1. gaseous YMe, name: methylyttrium: binary-encounter-Bethe (BEB) theory on Hartree-Fock orbitals with an ωB97M-V threshold (remark: not checked against measurements; Hartree-Fock's electronic state may differ from DFT's) maximum total electron-impact ionization cross section 9.80 Å², electron energy at the ionization cross section maximum 49 eV
2. InGaZnO4 (space group P2/m), Ga on Zn's site next to a vacancy of O, with its cations ordered, on the O site with 3 In + 1 Zn neighbours at a mean 2.12 Å, net spin 0 μB at charge +3 and 1 μB at charge +2: DFT-HSE06 (remark: one charge is never the lowest (negative U); the pair isn't bound at some charges; from an extrapolated curve; such barriers missed their lab check, and real ones can be far lower) height of the crossing point above the initial-state minimum in the configuration coordinate diagram, electron capture at q = +3 0.01 eV, ΔE_b for e⁻ capture (Marcus), initial charge state +3 0.02 eV, Marcus barrier for hole capture in charge state +2 0.70 eV
3. clean Ru(0001) surface, C atom (bonded to 3 H and N; one of 6 alike) of intact adsorbed HfCp(NMe2)3, coverage 0.99 per nm²: r²SCAN on r²SCAN+rVV10 geometries Bader charge on C in the ground state 0.30 e, q_Bader(C) with the core hole (hole charge included) -0.79 e, change in adsorbate Bader electron population from the ground state to the core-hole state (overestimates electron transfer) 0.62, range (max − min) of C 1s shifts over like atoms in the initial-state approximation 0.12 eV
4. amorphous Al2O3 surface with an OH density of 7.2 nm⁻², reaction O-H* + butanal → O-(butanal·H)*, 1.11 nm² cell, gas at 10 Pa: transition-state theory on HSE06-D3(BJ)//r²SCAN+rVV10 (remark: r2SCAN+rVV10 missed its lab check on sticking probabilities; includes a surface proton's move; one patch of a glass that a learned potential made; other bonds change too; the product can fall back, so it assumes a further step that takes 1 s; the slab has a lower form; with estimated vibrations) log10(net TOF / s⁻¹) at 150 °C, without competing reactions -12.1, log10(net TOF / s⁻¹) at 250 °C, without competing reactions -12.6, log10(net TOF / s⁻¹) at 350 °C, without competing reactions -13.0, log10(net TOF / s⁻¹) at 450 °C, without competing reactions -13.2
5. W(110) at a terrace loading of 5.3 Cl/nm², etch step *WOCl2 + *Cl → WOCl3(g) (the W is an adatom, and takes Cl from the terrace), 1.13 nm² cell: r²SCAN+rVV10 (remark: not checked against measurements; the open-shell product is less sure) E_rxn to the isolated products 5.15 eV, desorption energy of the volatile product 4.71 eV, desorption energy of the gaseous product from its lowest adsorbed form found 5.04 eV
6. Nb3B3C (space group Cmcm), r2SCAN structure, axes c < a < b: HSE06 + Boltzmann transport with a constant mean free path (remark: not checked against measurements) orbital contribution to the transverse MR ratio (3-axis avg., B·λ = 100 T·nm) 4.1 %, orbital contribution to the transverse MR ratio (3-axis avg., B·λ = 1000 T·nm) 94 %, orbital Δρ/ρ (B ∥ I, three-axis average, Bℓ = 100 T nm) 2.0 %, orbital Δρ/ρ (B ∥ I, three-axis average, Bℓ = 1000 T nm) 23 %
7. SiO2 (space group P3_121, trigonal), α-quartz structure, in tension along [10-11], other stresses relaxed: RPBE (remark: the indices depend on the axes' setting, which may be turned 180° about c from the usual one) true stress σ at a tensile strain of 27.5% 42.1 GPa, true stress σ at a tensile strain of 28.6% 42.2 GPa, true stress σ at a tensile strain of 30% 42.0 GPa, true stress σ at a tensile strain of 32.5% 39.6 GPa
8. a-In–Ga–Zn–O with cation ratio In:Ga:Zn = 5:1:3, O atom (bonded to 1 Ga and 2 Zn; 2.44 Å from the defect) at interstitial H (charge -1; as H on metal; nearest metals Zn at 1.7 Å, Zn at 1.8 Å, Zn at 1.9 Å, In at 3.3 Å and In at 3.3 Å): DFT-r2SCAN (remark: not checked against measurements; a learned potential made the glass; usually not the lowest form at this charge; without the cell's charged background, about 0.2 eV higher per unit of positive charge; with the core hole its sign may differ) O 1s XPS binding energy shift (initial-state approximation) referenced to the mean of all O sites in the defect-free film -0.62 eV, initial-state ΔBE(O 1s) vs. the same atom without the defect -0.61 eV